Simulation summary

[r2SCAN+D3(BJ)] ordered W0.5Mo0.5Se1.5Te0.5 (P3m1), Nb dopant on a W site (Nb_W), 1 in 4 (remark: doubtful: the moment doesn't fit the electron count, so bands are partly filled on this k-mesh): cell spin magnetic moment = 0.625 μB, largest local spin magnetic moment μ_spin = 0.099 μB
[DFT-PBE] ordered LiTa0.5Nb0.5O3 (R3), neutral Li-site vacancy (V_Li) (site 2 of 2), 40-atom cell: cell spin magnetic moment = 0.999 μB, largest local spin magnetic moment μ_spin = 0.113 μB
[DFT-PBEsol] MgCuAl4O8 (F-43m), neutral O vacancy (next to 3 Al and 1 Cu), 28-atom cell (remark: doubtful): cell spin magnetic moment = 0.001 μB
[DFT (LDA)] ordered Ba0.5Ca1.5ZnN2 (Amm2), C dopant on a N site (C_N) (site 2 of 4), 1 in 12 (remark: doubtful: the moment doesn't fit the electron count, so bands are partly filled on this k-mesh): cell spin magnetic moment = 0.505 μB, largest local spin magnetic moment μ_spin = 0.093 μB